Simulation summary

Within PET-OMat-S (machine-learned potential), Mo2IrCo intermetallic (I4/mmm, no. 139) is found to have an elastic stiffness c44 of 159.4 GPa, an ω_max(Γ) of the simulation cell of 211.7 cm-1, a Hill-averaged Poisson ratio of 0.304, a longitudinal sound speed in the polycrystalline material of 5.710 km s⁻¹, a transverse sound velocity vt of the polycrystalline aggregate of 3.033 km s⁻¹ and an elastic Debye temperature θD of 418.6 K. MoCo2Ga intermetallic (I4/mmm, no. 139) was studied in PET-OMat-S (machine-learned potential), where its elastic stiffness c44 equals 72.76 GPa, its ω_max(Γ) of the simulation cell equals 255.5 cm-1, its Hill-averaged Poisson ratio equals 0.352, its longitudinal sound speed in the polycrystalline material equals 5.621 km s⁻¹, its transverse sound velocity vt of the polycrystalline aggregate equals 2.687 km s⁻¹ and its elastic Debye temperature θD equals 387.3 K. CuAuNiSn2 (P3m1) was studied in PET-OMat-S (machine-learned potential), where its elastic stiffness c44 equals 23.56 GPa, its ω_max(Γ) of the simulation cell equals 194.1 cm-1, its Hill-averaged Poisson ratio equals 0.413, its longitudinal sound speed in the polycrystalline material equals 3.432 km s⁻¹, its transverse sound velocity vt of the polycrystalline aggregate equals 1.320 km s⁻¹ and its elastic Debye temperature θD equals 169.8 K. TaMnO2F4 (P4/mmm) (1 + 1 superlattice) was studied in PET-OMat-S (machine-learned potential), where its elastic stiffness c44 equals 33.05 GPa, its Hill-averaged Poisson ratio equals 0.292, its longitudinal sound speed in the polycrystalline material equals 6.400 km s⁻¹, its transverse sound velocity vt of the polycrystalline aggregate equals 3.467 km s⁻¹ and its elastic Debye temperature θD equals 462.7 K. Within PET-MAD-S 1.6 (machine-learned potential), La2AuZnSiGe (P-6m2, no. 187) (1/1 superlattice) is found to have an elastic stiffness c44 of 39.97 GPa, an ω_max(Γ) of the simulation cell of 280.6 cm-1, a Hill-averaged Poisson ratio of 0.263, a longitudinal sound speed in the polycrystalline material of 4.039 km s⁻¹, a transverse sound velocity vt of the polycrystalline aggregate of 2.292 km s⁻¹ and an elastic Debye temperature θD of 265.9 K. Within PET-OMAD-S (machine-learned potential), scandium zirconium phosphide (ScZr3P2) (I4mm, no. 107) is found to have an elastic stiffness c44 of 70.34 GPa, an ω_max(Γ) of the simulation cell of 327.4 cm-1, a Hill-averaged Poisson ratio of 0.281, a longitudinal sound speed in the polycrystalline material of 5.996 km s⁻¹, a transverse sound velocity vt of the polycrystalline aggregate of 3.307 km s⁻¹ and an elastic Debye temperature θD of 418.3 K. YbPdPtPb (P4/mmm) (1 + 1 superlattice) was studied in DFT-PBEsol, where its elastic stiffness c44 equals 33.02 GPa, its Hill-averaged Poisson ratio equals 0.345, its longitudinal sound speed in the polycrystalline material equals 3.133 km s⁻¹, its transverse sound velocity vt of the polycrystalline aggregate equals 1.524 km s⁻¹ and its elastic Debye temperature θD equals 191.1 K. Within DFT-PBEsol, MoNi3 intermetallic (Pm-3m, no. 221) is found to have an elastic stiffness c44 of 107.3 GPa, a maximum site-projected spin moment of 0.772 Bohr magnetons, a Hill-averaged Poisson ratio of 0.348, a longitudinal sound speed in the polycrystalline material of 6.058 km s⁻¹, a transverse sound velocity vt of the polycrystalline aggregate of 2.926 km s⁻¹ and an elastic Debye temperature θD of 432.5 K. Ge2InGaBi2Se2 (P3m1, no. 156) (1/1 superlattice) was studied in MACE-MPA-0+D3(BJ) (machine-learned potential), where its elastic stiffness c44 equals 13.69 GPa and its Hill-averaged Poisson ratio equals 0.358. Within SevenNet-0 (machine-learned potential), AlB2-type LuB2 is found to have an elastic stiffness c44 of 100.2 GPa, a Hill-averaged Poisson ratio of 0.230, a longitudinal sound speed in the polycrystalline material of 5.621 km s⁻¹, a transverse sound velocity vt of the polycrystalline aggregate of 3.330 km s⁻¹ and an elastic Debye temperature θD of 489.4 K. BSi2As (I-42d) was studied in PET-MAD-S 1.6 (machine-learned potential), where its elastic stiffness c44 equals 96.38 GPa, its Hill-averaged Poisson ratio equals 0.211, its empirical-model Hv equals 11.53 GPa, its longitudinal sound speed in the polycrystalline material equals 7.579 km s⁻¹, its transverse sound velocity vt of the polycrystalline aggregate equals 4.588 km s⁻¹ and its elastic Debye temperature θD equals 596.2 K. Within PET-MAD-S 1.6+D3(BJ) (machine-learned potential), cadmium arsenide (CdAs2) (I4122, no. 98) is found to have an elastic stiffness c44 of 29.73 GPa and a Hill-averaged Poisson ratio of 0.295. Within PET-OMat-S (machine-learned potential), VCuIn intermetallic (P4/nmm, no. 129) is found to have an elastic stiffness c44 of 69.82 GPa, an ω_max(Γ) of the simulation cell of 305.2 cm-1, a Hill-averaged Poisson ratio of 0.290, a longitudinal sound speed in the polycrystalline material of 4.834 km s⁻¹, a transverse sound velocity vt of the polycrystalline aggregate of 2.628 km s⁻¹ and an elastic Debye temperature θD of 348.6 K. Ti2Ta2Ru2Co3Ni3 (R3m, no. 160) (1/1 superlattice) was studied in MACE-MPA-0 (machine-learned potential), where its elastic stiffness c44 equals 72.15 GPa, its Hill-averaged Poisson ratio equals 0.343, its longitudinal sound speed in the polycrystalline material equals 5.489 km s⁻¹, its transverse sound velocity vt of the polycrystalline aggregate equals 2.685 km s⁻¹ and its elastic Debye temperature θD equals 377.9 K. As measured, AlP (F-43m) has a Debye temperature of 687 K (300 K). NiAs-type AlP (P63/mmc, no. 194) was studied in GFN1-xTB (tight binding), where its elastic stiffness c44 equals 16.74 GPa, its Hill-averaged Poisson ratio equals 0.378, its longitudinal sound speed in the polycrystalline material equals 6.487 km s⁻¹, its transverse sound velocity vt of the polycrystalline aggregate equals 2.877 km s⁻¹ and its elastic Debye temperature θD equals 371.9 K. Within PET-OMAD-S (machine-learned potential), BiInAsP (R3m, no. 160) (1/1 superlattice) is found to have an elastic stiffness c44 of 32.53 GPa, an ω_max(Γ) of the simulation cell of 209.4 cm-1, a Hill-averaged Poisson ratio of 0.322, a longitudinal sound speed in the polycrystalline material of 3.537 km s⁻¹, a transverse sound velocity vt of the polycrystalline aggregate of 1.813 km s⁻¹ and an elastic Debye temperature θD of 211.2 K. tantalum niobium boride (TaNbB4) (P6/mmm, no. 191) (2/2 superlattice) was studied in PET-OMAD-S (machine-learned potential), where its elastic stiffness c44 equals 221.8 GPa, its Hill-averaged Poisson ratio equals 0.212, its longitudinal sound speed in the polycrystalline material equals 7.276 km s⁻¹, its transverse sound velocity vt of the polycrystalline aggregate equals 4.397 km s⁻¹ and its elastic Debye temperature θD equals 693.9 K. Within MACE-MPA-0 (machine-learned potential), TiNbC (P-3m1) (2 + 2 superlattice) is found to have an elastic stiffness c44 of 20.98 GPa and a Hill-averaged Poisson ratio of 0.357. Within PET-OMat-S (machine-learned potential), Sc4As2BiSb (R-3m, no. 166) (1/1 superlattice) is found to have an elastic stiffness c44 of 51.02 GPa, a Hill-averaged Poisson ratio of 0.283, a longitudinal sound speed in the polycrystalline material of 4.500 km s⁻¹, a transverse sound velocity vt of the polycrystalline aggregate of 2.475 km s⁻¹ and an elastic Debye temperature θD of 287.1 K. Zr3Ti3CN2 (P-31m) (2 + 2 superlattice) was studied in MACE-MPA-0 (machine-learned potential), where its elastic stiffness c44 equals 31.04 GPa, its Hill-averaged Poisson ratio equals 0.326, its longitudinal sound speed in the polycrystalline material equals 6.227 km s⁻¹, its transverse sound velocity vt of the polycrystalline aggregate equals 3.168 km s⁻¹ and its elastic Debye temperature θD equals 431.9 K. Within SevenNet-0 (machine-learned potential), Ti2Fe2Ni2GaAl (P-4m2, no. 115) is found to have an elastic stiffness c44 of 18.98 GPa, an ω_max(Γ) of the simulation cell of 303.8 cm-1, a Hill-averaged Poisson ratio of 0.447, a longitudinal sound speed in the polycrystalline material of 5.492 km s⁻¹, a transverse sound velocity vt of the polycrystalline aggregate of 1.704 km s⁻¹ and an elastic Debye temperature θD of 248.7 K. Within PET-MAD-S 1.6 (machine-learned potential), hafnium bismuth antimonide (HfBiSb) (P4/nmm, no. 129) (1/1 superlattice) is found to have an elastic stiffness c44 of 23.28 GPa, an ω_max(Γ) of the simulation cell of 159.0 cm-1, a Hill-averaged Poisson ratio of 0.327, a longitudinal sound speed in the polycrystalline material of 3.431 km s⁻¹, a transverse sound velocity vt of the polycrystalline aggregate of 1.738 km s⁻¹ and an elastic Debye temperature θD of 195.6 K. As measured, GeS2 (amorphous) has a Debye temperature of 170 K (low-temperature limit). Within DFT-r2SCAN, GeS2 (I-42d, no. 122) is found to have an elastic stiffness c44 of 28.77 GPa, a Hill-averaged Poisson ratio of 0.224, a longitudinal sound speed in the polycrystalline material of 3.844 km s⁻¹, a transverse sound velocity vt of the polycrystalline aggregate of 2.293 km s⁻¹ and an elastic Debye temperature θD of 261.6 K. Sr2H2O2ClBr (P3m1) was studied in MACE-MPA-0 (machine-learned potential), where its elastic stiffness c44 equals 10.46 GPa, its Hill-averaged Poisson ratio equals 0.310, its longitudinal sound speed in the polycrystalline material equals 3.991 km s⁻¹, its transverse sound velocity vt of the polycrystalline aggregate equals 2.094 km s⁻¹ and its elastic Debye temperature θD equals 256.6 K. Within PET-OMat-S (machine-learned potential), HfTiRhAu3 intermetallic (P4mm, no. 99) (1/1 superlattice) is found to have an elastic stiffness c44 of 71.24 GPa, an ω_max(Γ) of the simulation cell of 208.8 cm-1 and a Hill-averaged Poisson ratio of 0.384. Within PET-OMat-S (machine-learned potential), MnFeAl4 intermetallic (P4/mmm, no. 123) is found to have an elastic stiffness c44 of 143.5 GPa, a Hill-averaged Poisson ratio of 0.281, a longitudinal sound speed in the polycrystalline material of 7.098 km s⁻¹, a transverse sound velocity vt of the polycrystalline aggregate of 3.916 km s⁻¹ and an elastic Debye temperature θD of 551.9 K. Within PET-OMat-S+D3(BJ) (machine-learned potential), calcium magnesium sulfide (CaMg2S3) (P-3m1, no. 164) is found to have an elastic stiffness c44 of 55.41 GPa, a Hill-averaged Poisson ratio of 0.228, a longitudinal sound speed in the polycrystalline material of 7.218 km s⁻¹, a transverse sound velocity vt of the polycrystalline aggregate of 4.284 km s⁻¹ and an elastic Debye temperature θD of 531.5 K. samarium cobalt germanide (SmCoGe) (P4/nmm, no. 129) was studied in MACE-MPA-0 (machine-learned potential), where its elastic stiffness c44 equals 38.71 GPa, its ω_max(Γ) of the simulation cell equals 227.2 cm-1, its Hill-averaged Poisson ratio equals 0.266, its longitudinal sound speed in the polycrystalline material equals 4.094 km s⁻¹, its transverse sound velocity vt of the polycrystalline aggregate equals 2.313 km s⁻¹ and its elastic Debye temperature θD equals 285.1 K. Within EAM (force field), Ni2Au intermetallic (P-3m1, no. 164) is found to have an elastic stiffness c44 of 37.49 GPa, an ω_max(Γ) of the simulation cell of 240.8 cm-1, a Hill-averaged Poisson ratio of 0.373, a longitudinal sound speed in the polycrystalline material of 3.673 km s⁻¹, a transverse sound velocity vt of the polycrystalline aggregate of 1.651 km s⁻¹ and an elastic Debye temperature θD of 234.0 K. francium zinc arsenide (FrZnAs) (P-6m2, no. 187) was studied in vdW-DF-cx, where its elastic stiffness c44 equals 14.14 GPa, its Hill-averaged Poisson ratio equals 0.236, its longitudinal sound speed in the polycrystalline material equals 3.058 km s⁻¹, its transverse sound velocity vt of the polycrystalline aggregate equals 1.797 km s⁻¹ and its elastic Debye temperature θD equals 188.9 K. Within DFT-PBEsol, SiSe2 (I-42d, no. 122) is found to have an elastic stiffness c44 of 26.86 GPa, a Hill-averaged Poisson ratio of 0.229, a longitudinal sound speed in the polycrystalline material of 3.280 km s⁻¹, a transverse sound velocity vt of the polycrystalline aggregate of 1.944 km s⁻¹ and an elastic Debye temperature θD of 218.2 K. Ti2CoAl2 (I4mm) was studied in EAM (force field), where its elastic stiffness c44 equals 43.63 GPa, its Hill-averaged Poisson ratio equals 0.334, its longitudinal sound speed in the polycrystalline material equals 5.560 km s⁻¹, its transverse sound velocity vt of the polycrystalline aggregate equals 2.774 km s⁻¹ and its elastic Debye temperature θD equals 368.2 K.